Cu10Zn8InSn (I4/mmm); GGA-PBEsol (remark: doubtful: the cell and its end members may not have kept one structure); excess enthalpy over a mechanical mixture of P4/mmm Cu5Zn4In and P4/mmm Cu5Zn4Sn: -0.685 meV/atom